Relaxed structures from a DFT study of interstitial F at the Lomer edge dislocation in Ge (Fd-3m)

They can include metastable forms and reference structures, such as a clean host or a free molecule. Learned potentials proposed many of the starting structures, and made any amorphous part.

The defect in the dipole's cell (FGe560, charge -1), relaxed in r2SCAN:
561
Lattice="19.962 -20.1924 -2.0262 19.9653 20.1924 1.9898 0 0 16.0607" pbc="T T T"
Ge 20.051 -18.036 -0.018
Ge 22.156 -16.592 -0.021
Ge 18.173 -16.55 -0.017
Ge 20.495 -12.272 -0.018
Ge 24.509 -12.277 -0.022
Ge 16.59 -12.21 -0.014
Ge 12.654 -12.092 -0.013
Ge 26.578 -10.855 -0.025
Ge 10.642 -10.765 -0.01
Ge 14.66 -10.769 -0.014
Ge 18.565 -10.792 -0.016
Ge 22.508 -10.826 -0.02
Ge 8.653 -6.771 -0.008
Ge 12.652 -6.77 -0.012
Ge 16.532 -6.606 -0.014
Ge 20.413 -6.494 -0.018
Ge 24.443 -6.463 -0.023
Ge 28.572 -6.336 -0.027
Ge 32.678 -6.333 -0.031
Ge 10.651 -5.474 -0.01
Ge 6.787 -5.264 -0.008
Ge 14.518 -5.262 -0.012
Ge 18.374 -5.058 -0.016
Ge 22.358 -5.037 -0.02
Ge 26.426 -4.977 -0.023
Ge 34.822 -4.96 -0.034
Ge 30.632 -4.817 -0.029
Ge 9.403 -1.313 -0.009
Ge 11.894 -1.31 -0.011
Ge 5.641 -0.822 -0.005
Ge 15.641 -0.824 -0.015
Ge 19.62 -0.756 -0.019
Ge 28.419 -0.848 -0.027
Ge 1.609 -0.746 -0.002
Ge 23.535 -0.74 -0.019
Ge 37.5 -0.693 -0.037
Ge 33.394 -0.562 -0.032
Ge 19.687 -19.444 1.989
Ge 22.339 -15.158 1.988
Ge 18.359 -15.132 1.991
Ge 20.399 -13.699 1.989
Ge 24.432 -13.742 1.985
Ge 16.523 -13.578 1.996
Ge 10.647 -9.427 1.997
Ge 14.666 -9.426 1.993
Ge 18.569 -9.397 1.992
Ge 22.512 -9.373 1.988
Ge 26.58 -9.355 1.983
Ge 30.612 -9.346 1.981
Ge 8.633 -8.103 1.999
Ge 12.661 -8.103 1.995
Ge 16.593 -7.98 1.993
Ge 20.503 -7.922 1.99
Ge 24.517 -7.926 1.986
Ge 28.593 -7.839 1.985
Ge 10.654 -4.172 1.998
Ge 6.876 -3.903 2
Ge 14.434 -3.9 1.996
Ge 18.191 -3.642 1.992
Ge 22.173 -3.608 1.987
Ge 26.288 -3.506 1.971
Ge 34.962 -3.499 1.975
Ge 30.685 -3.33 2.011
Ge 8.88 -2.6 1.999
Ge 12.427 -2.598 1.997
Ge 5.196 -2.219 2.003
Ge 16.116 -2.215 1.993
Ge 20.066 -2.147 1.99
Ge 24.079 -2.096 1.997
Ge 37.154 -2.11 1.971
Ge 32.996 -1.977 1.984
Ge 8.28 1.97 2.002
Ge 13.013 1.972 1.996
Ge 4.11 2.111 2.006
Ge 17.159 2.119 1.992
Ge 21.142 2.176 2.002
Ge 36.064 2.221 1.975
Ge 28.813 2.556 1.991
Ge 32.388 2.622 1.998
Ge 10.647 3.241 1.999
Ge 6.307 3.493 2.002
Ge 14.976 3.507 1.994
Ge 19.056 3.631 1.993
Ge 22.974 3.721 2.013
Ge 26.82 3.897 1.969
Ge 34.394 3.916 1.984
Ge 30.578 4.157 1.977
Ge 8.625 7.82 2
Ge 12.666 7.825 1.996
Ge 16.737 7.93 1.993
Ge 20.741 7.943 1.991
Ge 24.658 7.985 1.986
Ge 28.592 8.105 1.982
Ge 10.647 9.331 1.998
Ge 14.674 9.349 1.995
Ge 18.735 9.387 1.99
Ge 22.684 9.405 1.986
Ge 26.587 9.428 1.983
Ge 24.74 13.586 1.983
Ge 16.83 13.741 1.992
Ge 20.862 13.702 1.988
Ge 22.901 15.136 1.986
Ge 18.921 15.16 1.989
Ge 28.367 -2.104 2.077
Ge 25.033 2.329 2.087
Ge 20.052 -18.036 3.997
Ge 22.157 -16.592 3.994
Ge 18.174 -16.549 3.999
Ge 20.496 -12.271 3.997
Ge 24.509 -12.277 3.993
Ge 16.591 -12.208 4.003
Ge 12.654 -12.093 4.001
Ge 26.578 -10.855 3.991
Ge 10.642 -10.766 4.005
Ge 14.66 -10.769 4
Ge 18.566 -10.791 4
Ge 22.509 -10.825 3.995
Ge 8.652 -6.772 4.007
Ge 12.65 -6.771 4.003
Ge 16.529 -6.608 4.002
Ge 20.411 -6.495 3.997
Ge 24.44 -6.461 3.99
Ge 28.563 -6.324 3.991
Ge 32.678 -6.336 3.998
Ge 10.651 -5.475 4.005
Ge 6.787 -5.264 4.008
Ge 14.517 -5.264 4.003
Ge 18.372 -5.06 4
Ge 22.353 -5.037 3.996
Ge 26.41 -4.959 3.992
Ge 34.82 -4.958 3.985
Ge 30.636 -4.825 4.021
Ge 9.408 -1.31 4.006
Ge 11.901 -1.308 4.005
Ge 5.641 -0.822 4.011
Ge 15.664 -0.821 4.001
Ge 1.609 -0.746 4.013
Ge 19.682 -0.748 3.997
Ge 23.694 -0.697 4.001
Ge 37.498 -0.693 3.979
Ge 27.838 -0.573 3.987
Ge 33.396 -0.557 3.99
Ge 7.871 0.554 4.009
Ge 13.435 0.559 4.003
Ge 3.764 0.694 4.014
Ge 17.532 0.707 3.997
Ge 21.55 0.766 3.999
Ge 25.574 0.815 3.995
Ge 35.623 0.825 3.983
Ge 29.369 1.293 4.003
Ge 31.861 1.309 3.989
Ge 10.646 4.774 4.006
Ge 6.441 4.954 4.011
Ge 14.843 4.963 4.003
Ge 18.888 5.053 4.003
Ge 22.845 5.107 4.024
Ge 26.741 5.258 3.987
Ge 34.476 5.273 3.991
Ge 30.596 5.467 3.984
Ge 8.599 6.305 4.008
Ge 12.692 6.312 4.005
Ge 16.805 6.47 4.002
Ge 20.816 6.53 4.007
Ge 24.724 6.608 3.989
Ge 28.602 6.772 3.989
Ge 32.598 6.765 3.982
Ge 14.683 10.845 4.004
Ge 18.746 10.835 3.999
Ge 22.693 10.799 3.994
Ge 26.593 10.768 3.991
Ge 24.668 12.215 3.991
Ge 16.745 12.279 4.001
Ge 20.761 12.276 3.995
Ge 12.675 12.355 4.008
Ge 19.106 16.593 3.998
Ge 23.087 16.553 3.994
Ge 21.209 18.039 3.995
Ge 19.686 -19.444 6.004
Ge 22.339 -15.158 6.003
Ge 18.36 -15.131 6.006
Ge 20.399 -13.698 6.004
Ge 24.432 -13.742 6
Ge 16.52 -13.582 6.009
Ge 10.647 -9.428 6.013
Ge 14.664 -9.428 6.01
Ge 18.569 -9.395 6.007
Ge 22.511 -9.372 6.002
Ge 26.578 -9.354 5.998
Ge 30.609 -9.345 5.996
Ge 8.634 -8.103 6.015
Ge 12.661 -8.103 6.011
Ge 16.592 -7.982 6.009
Ge 20.503 -7.921 6.006
Ge 24.516 -7.924 6
Ge 28.589 -7.836 5.999
Ge 10.654 -4.172 6.013
Ge 6.877 -3.902 6.015
Ge 14.434 -3.9 6.011
Ge 18.19 -3.643 6.007
Ge 22.164 -3.608 6.003
Ge 26.262 -3.506 6.002
Ge 34.954 -3.494 5.991
Ge 30.613 -3.251 5.999
Ge 8.881 -2.598 6.013
Ge 12.428 -2.599 6.012
Ge 5.196 -2.219 6.018
Ge 16.117 -2.217 6.008
Ge 20.066 -2.151 6.004
Ge 24.074 -2.112 6.005
Ge 37.15 -2.111 5.986
Ge 28.232 -1.982 6
Ge 32.98 -1.974 5.994
Ge 8.281 1.97 6.017
Ge 13.021 1.97 6.011
Ge 4.11 2.111 6.021
Ge 17.176 2.116 6.005
Ge 21.177 2.163 6.006
Ge 25.13 2.223 6
Ge 36.066 2.222 5.991
Ge 28.825 2.594 6
Ge 32.378 2.6 5.997
Ge 10.65 3.239 6.014
Ge 6.308 3.492 6.018
Ge 14.986 3.504 6.009
Ge 19.081 3.618 6.006
Ge 23.052 3.653 6.003
Ge 26.819 3.897 5.996
Ge 34.384 3.904 5.994
Ge 30.599 4.168 5.995
Ge 8.626 7.819 6.016
Ge 12.667 7.824 6.012
Ge 16.739 7.929 6.009
Ge 20.742 7.946 6.012
Ge 24.664 7.982 5.998
Ge 28.592 8.104 5.998
Ge 10.648 9.33 6.015
Ge 14.676 9.347 6.012
Ge 18.735 9.389 6.009
Ge 22.689 9.402 6
Ge 26.588 9.428 5.999
Ge 24.74 13.587 5.999
Ge 16.828 13.744 6.008
Ge 20.862 13.703 6.004
Ge 22.901 15.136 6.001
Ge 18.92 15.16 6.005
Ge 20.051 -18.036 8.012
Ge 22.157 -16.592 8.009
Ge 18.174 -16.549 8.013
Ge 20.496 -12.27 8.013
Ge 24.508 -12.277 8.008
Ge 16.592 -12.208 8.014
Ge 12.654 -12.093 8.021
Ge 26.577 -10.854 8.005
Ge 10.642 -10.766 8.021
Ge 14.66 -10.769 8.018
Ge 18.566 -10.791 8.014
Ge 22.509 -10.824 8.01
Ge 8.652 -6.772 8.022
Ge 12.65 -6.77 8.018
Ge 16.529 -6.607 8.016
Ge 20.41 -6.495 8.013
Ge 24.438 -6.463 8.008
Ge 28.561 -6.321 8.004
Ge 32.661 -6.319 7.999
Ge 10.651 -5.474 8.021
Ge 6.787 -5.263 8.022
Ge 14.517 -5.263 8.018
Ge 18.372 -5.06 8.015
Ge 22.353 -5.038 8.011
Ge 26.408 -4.967 8.008
Ge 34.814 -4.957 7.997
Ge 30.612 -4.79 8.002
Ge 9.408 -1.31 8.021
Ge 11.902 -1.308 8.02
Ge 5.641 -0.822 8.026
Ge 15.666 -0.822 8.015
Ge 19.686 -0.751 8.012
Ge 1.608 -0.746 8.028
Ge 23.709 -0.699 8.011
Ge 37.496 -0.693 7.994
Ge 27.815 -0.561 8.004
Ge 33.391 -0.555 7.999
Ge 7.871 0.554 8.024
Ge 13.437 0.558 8.018
Ge 3.764 0.694 8.029
Ge 17.537 0.704 8.011
Ge 21.559 0.757 8.01
Ge 25.582 0.823 8.006
Ge 35.62 0.824 7.997
Ge 29.357 1.3 8.003
Ge 31.851 1.307 8.001
Ge 10.648 4.773 8.021
Ge 6.442 4.954 8.025
Ge 14.848 4.962 8.015
Ge 18.898 5.047 8.011
Ge 22.875 5.071 8.007
Ge 26.736 5.264 8.004
Ge 34.472 5.267 8
Ge 30.604 5.473 8.002
Ge 8.6 6.304 8.023
Ge 12.694 6.311 8.019
Ge 16.813 6.465 8.014
Ge 20.837 6.509 8.009
Ge 24.723 6.609 8.006
Ge 28.604 6.769 8.004
Ge 32.603 6.77 8
Ge 14.684 10.842 8.021
Ge 18.743 10.84 8.013
Ge 22.695 10.797 8.008
Ge 26.593 10.769 8.006
Ge 24.668 12.216 8.006
Ge 12.676 12.35 8.027
Ge 16.743 12.282 8.015
Ge 20.763 12.275 8.01
Ge 19.104 16.594 8.013
Ge 23.087 16.553 8.009
Ge 21.208 18.039 8.011
Ge 19.687 -19.443 10.019
Ge 22.339 -15.158 10.018
Ge 18.359 -15.132 10.021
Ge 20.399 -13.698 10.019
Ge 24.432 -13.742 10.015
Ge 16.524 -13.578 10.021
Ge 10.647 -9.427 10.028
Ge 14.666 -9.426 10.025
Ge 18.568 -9.397 10.023
Ge 22.512 -9.372 10.02
Ge 26.578 -9.354 10.012
Ge 30.609 -9.345 10.008
Ge 8.633 -8.103 10.03
Ge 12.661 -8.103 10.026
Ge 16.593 -7.98 10.024
Ge 20.503 -7.922 10.021
Ge 24.516 -7.924 10.017
Ge 28.589 -7.836 10.01
Ge 10.654 -4.172 10.028
Ge 6.877 -3.902 10.03
Ge 14.434 -3.9 10.026
Ge 18.189 -3.642 10.022
Ge 22.163 -3.608 10.018
Ge 26.261 -3.506 10.012
Ge 34.953 -3.495 10.003
Ge 30.614 -3.251 10.004
Ge 8.88 -2.598 10.028
Ge 12.428 -2.599 10.027
Ge 5.196 -2.219 10.033
Ge 16.116 -2.217 10.024
Ge 20.065 -2.151 10.02
Ge 24.073 -2.112 10.018
Ge 37.15 -2.111 10
Ge 28.231 -1.982 10.008
Ge 32.98 -1.975 10.003
Ge 8.281 1.97 10.032
Ge 13.021 1.97 10.025
Ge 4.11 2.111 10.037
Ge 17.177 2.116 10.017
Ge 21.177 2.163 10.013
Ge 25.13 2.224 10.012
Ge 36.066 2.222 10.004
Ge 28.825 2.594 10.006
Ge 32.378 2.6 10.006
Ge 10.651 3.239 10.028
Ge 6.308 3.492 10.033
Ge 14.987 3.503 10.022
Ge 19.082 3.618 10.017
Ge 23.052 3.653 10.012
Ge 26.819 3.897 10.012
Ge 34.384 3.904 10.007
Ge 30.599 4.168 10.01
Ge 8.624 7.819 10.03
Ge 12.666 7.823 10.025
Ge 16.74 7.926 10.019
Ge 20.741 7.946 10.006
Ge 24.664 7.981 10.014
Ge 28.592 8.103 10.01
Ge 10.646 9.33 10.028
Ge 14.678 9.342 10.024
Ge 18.735 9.388 10.014
Ge 22.689 9.402 10.015
Ge 26.588 9.428 10.012
Ge 24.739 13.587 10.014
Ge 16.824 13.745 10.023
Ge 20.861 13.703 10.018
Ge 22.9 15.136 10.016
Ge 18.918 15.16 10.019
Ge 20.051 -18.036 12.027
Ge 22.156 -16.592 12.024
Ge 18.173 -16.55 12.028
Ge 20.495 -12.271 12.028
Ge 24.509 -12.277 12.023
Ge 16.59 -12.209 12.031
Ge 12.654 -12.092 12.035
Ge 26.578 -10.855 12.02
Ge 10.642 -10.765 12.035
Ge 14.661 -10.768 12.033
Ge 18.565 -10.792 12.03
Ge 22.509 -10.825 12.026
Ge 8.652 -6.772 12.037
Ge 12.651 -6.77 12.033
Ge 16.53 -6.607 12.032
Ge 20.41 -6.495 12.029
Ge 24.44 -6.461 12.026
Ge 28.563 -6.324 12.017
Ge 32.678 -6.336 12.001
Ge 10.651 -5.475 12.035
Ge 6.787 -5.264 12.037
Ge 14.517 -5.263 12.033
Ge 18.372 -5.06 12.029
Ge 22.353 -5.037 12.026
Ge 26.41 -4.958 12.023
Ge 34.82 -4.96 12.008
Ge 30.636 -4.824 11.982
Ge 9.407 -1.31 12.036
Ge 11.901 -1.308 12.035
Ge 5.641 -0.822 12.041
Ge 15.664 -0.821 12.03
Ge 1.609 -0.746 12.043
Ge 19.682 -0.748 12.027
Ge 23.694 -0.696 12.02
Ge 37.498 -0.693 12.008
Ge 27.837 -0.573 12.021
Ge 33.395 -0.557 12.008
Ge 7.871 0.554 12.039
Ge 13.435 0.559 12.033
Ge 3.764 0.694 12.044
Ge 17.532 0.707 12.026
Ge 21.55 0.766 12.021
Ge 25.574 0.816 12.017
Ge 35.623 0.824 12.01
Ge 29.368 1.293 12.003
Ge 31.861 1.309 12.014
Ge 10.646 4.773 12.035
Ge 6.441 4.954 12.041
Ge 14.843 4.962 12.028
Ge 18.888 5.051 12.02
Ge 22.844 5.108 11.99
Ge 26.741 5.258 12.023
Ge 34.477 5.273 12.009
Ge 30.596 5.467 12.02
Ge 8.598 6.305 12.038
Ge 12.692 6.311 12.033
Ge 16.807 6.467 12.027
Ge 20.815 6.529 12.011
Ge 24.725 6.607 12.023
Ge 28.602 6.772 12.019
Ge 32.598 6.765 12.019
Ge 14.683 10.842 12.027
Ge 18.745 10.835 12.024
Ge 22.692 10.799 12.021
Ge 26.592 10.768 12.02
Ge 24.667 12.215 12.021
Ge 16.744 12.279 12.027
Ge 20.761 12.276 12.024
Ge 12.675 12.35 12.024
Ge 19.104 16.593 12.028
Ge 23.087 16.553 12.024
Ge 21.208 18.039 12.025
Ge 28.366 -2.104 13.931
Ge 25.032 2.33 13.926
Ge 19.688 -19.443 14.035
Ge 22.339 -15.158 14.033
Ge 18.358 -15.132 14.037
Ge 20.398 -13.699 14.034
Ge 24.431 -13.742 14.03
Ge 16.521 -13.58 14.039
Ge 10.647 -9.427 14.043
Ge 14.666 -9.425 14.04
Ge 18.569 -9.397 14.038
Ge 22.512 -9.373 14.034
Ge 26.579 -9.355 14.027
Ge 30.613 -9.347 14.023
Ge 8.633 -8.103 14.045
Ge 12.661 -8.102 14.041
Ge 16.594 -7.979 14.039
Ge 20.503 -7.922 14.037
Ge 24.517 -7.926 14.031
Ge 28.593 -7.84 14.023
Ge 10.654 -4.172 14.043
Ge 6.876 -3.903 14.044
Ge 14.434 -3.899 14.04
Ge 18.191 -3.642 14.036
Ge 22.173 -3.607 14.034
Ge 26.288 -3.506 14.043
Ge 34.963 -3.501 14.018
Ge 30.684 -3.329 13.992
Ge 8.879 -2.599 14.043
Ge 12.427 -2.598 14.042
Ge 5.196 -2.219 14.048
Ge 16.116 -2.215 14.039
Ge 20.066 -2.147 14.035
Ge 24.079 -2.095 14.026
Ge 37.154 -2.111 14.015
Ge 32.996 -1.978 14.013
Ge 8.28 1.97 14.047
Ge 13.012 1.971 14.039
Ge 17.158 2.119 14.03
Ge 21.141 2.176 14.018
Ge 36.063 2.221 14.019
Ge 28.813 2.556 14.016
Ge 32.388 2.622 14.006
Ge 10.647 3.24 14.043
Ge 6.307 3.493 14.048
Ge 14.975 3.507 14.038
Ge 19.056 3.629 14.031
Ge 22.973 3.721 14
Ge 26.82 3.896 14.041
Ge 34.394 3.917 14.016
Ge 30.578 4.156 14.028
Ge 8.625 7.819 14.045
Ge 12.667 7.824 14.04
Ge 16.738 7.929 14.034
Ge 20.741 7.943 14.027
Ge 24.658 7.985 14.027
Ge 28.592 8.105 14.026
Ge 10.648 9.33 14.042
Ge 14.675 9.348 14.037
Ge 18.735 9.387 14.032
Ge 22.685 9.405 14.029
Ge 26.587 9.428 14.028
Ge 24.739 13.586 14.028
Ge 16.828 13.742 14.036
Ge 20.861 13.702 14.033
Ge 22.9 15.136 14.031
Ge 18.92 15.159 14.034
Ge 4.11 2.111 14.052
F 26.635 -0.038 16.03
Ge 13.421 0.56 16.048
Ge 17.497 0.71 16.042
Ge 21.451 0.788 16.041
Ge 35.623 0.821 16.027
Ge 25.01 1.118 16.036
Ge 29.454 1.321 16.033
Ge 31.924 1.355 16.032
Ge 14.841 4.964 16.046
Ge 18.885 5.054 16.041
Ge 22.847 5.099 16.037
Ge 26.73 5.274 16.035
Ge 34.473 5.27 16.03
Ge 30.596 5.465 16.033
Ge 12.69 6.313 16.049
Ge 16.804 6.472 16.044
Ge 20.816 6.527 16.039
Ge 24.713 6.616 16.036
Ge 28.603 6.773 16.034
Ge 32.597 6.765 16.031
Ge 14.683 10.844 16.046
Ge 18.746 10.833 16.042
Ge 22.692 10.799 16.038
Ge 26.592 10.769 16.036
Ge 24.667 12.215 16.036
Ge 16.745 12.278 16.043
Ge 20.761 12.276 16.04
Ge 12.675 12.354 16.044
Ge 19.106 16.592 16.042
Ge 23.087 16.553 16.039
Ge 21.209 18.039 16.041
Ge 7.87 0.554 16.055
Ge 3.764 0.694 16.059
Ge 10.646 4.774 16.051
Ge 6.441 4.954 16.056
Ge 8.598 6.305 16.053
